Formula  System  Functional  Remark  ¹⁷O quadrupolar coupling constant C_Q [MHz]  Quadrupole asymmetry parameter η
a-InGaZnO (In:Ga:Zn = 1:4:1)  O atom (bonded to 3 Ga at 1.82 to 2.03 Å), defect-free, quenched sample 3  r2SCAN  such values missed their lab check; a learned potential made the glass  3.69  0.84
non-crystalline In-Ga oxide of metal composition In:Ga = 2:1  O atom (bonded to 2 In and 1 Ga; 2.83 Å from the defect) at an O vacancy holding one H (charge -1; as H on metal; the missing O was bonded to 2 In and 2 Ga; nearest metals In at 1.6 Å, In at 2.0 Å, Ga at 2.2 Å, Ga at 3.0 Å and Ga at 3.3 Å)  r2SCAN  such values missed their lab check; a learned potential made the glass; it may ionize in a larger cell; metals trap two of the electrons, and in HSE06 such forms are almost never as stable as charge +1; includes a lasting rearrangement of the glass  4.56  0.18